Crystal  Symmetry  Case  Theory  Result
orthorhombic Sb2Se3  Pnma  +1.5% shear strain between [001] and [010]  r²SCAN+D3(BJ)  reciprocal of the direction-averaged inverse hole effective mass 0.544 mₑ; E(ε) − E(0) 0.490 meV per atom; shear stress τ 0.369 GPa
Ge2H12B2N2  P21/c, #14  -  HSE06  theoretical minimum direct band gap 5.126 eV
PbTaNO2  P4mm, #99  -  r²SCAN  reciprocal of the direction-averaged inverse hole effective mass 0.382 mₑ
IrNi5  P-62m  -1.5% biaxial strain in the (0001) plane  PBEsol+DMFT  theoretical band gap 0.00 eV